## interstitial O atom near the interface of a SiO2 layer on Si(110), 0.5 Å into the Si from interface 2, bonded to 2 Si at charge 0
DFT (r2SCAN) results
remark: one site in one model; shallow levels aren't counted
charge state of lowest formation energy over the whole Si band gap: 0.00 e